DD-PBE0 + transition-state theory with r2SCAN prefactors predicts that hydrogen interstitial in low-density a-InGaZnO₄ with a density of 5.24 g cm⁻³ (168-atom sample no. 1) (remark: a learned potential made the glass; the activation energy is too high, to judge by measurements) has a log10 of the diffusion pre-exponential factor D0 in cm²/s, charge state +1, 100 to 400 °C of -1.0.
HSE06 + transition-state theory with r2SCAN prefactors gives H_i defect in amorphous In-Ga-Zn oxide, cation ratio In:Ga:Zn = 3:2:1 (174-atom sample no. 5) (remark: a learned potential made the glass; the activation energy is too high, to judge by measurements) a log10 of the diffusion pre-exponential factor D0 in cm²/s, charge state +1, 100 to 400 °C of -2.5.
HISS + transition-state theory with r2SCAN prefactors predicts that H_i defect in amorphous In-Zn oxide, cation ratio In:Zn = 5:1 (174-atom sample no. 5) (remark: a learned potential made the glass; the activation energy is too high, to judge by measurements) has a log10 of the diffusion pre-exponential factor D0 in cm²/s, charge state +1, 100 to 400 °C of -0.4.
HSE06 (relaxed in HSE06) + transition-state theory with r2SCAN prefactors predicts that oxygen vacancy in amorphous In–Ga–Zn–O (In:Ga:Zn = 1:1:2) (162-atom sample no. 7) (remark: a learned potential made the glass; not checked against measurements; corrected for the glass's own relaxation) has a log10 of the diffusion pre-exponential factor D0 in cm²/s, charge state +2, 100 to 400 °C of -1.3.
r2SCAN + transition-state theory gives H_i defect in amorphous In-Ga oxide, cation ratio In:Ga = 3:1 (180-atom sample no. 8) (remark: a learned potential made the glass; the activation energy is too high, to judge by measurements) a log10 of the diffusion pre-exponential factor D0 in cm²/s, charge state +1, 100 to 400 °C of -1.3.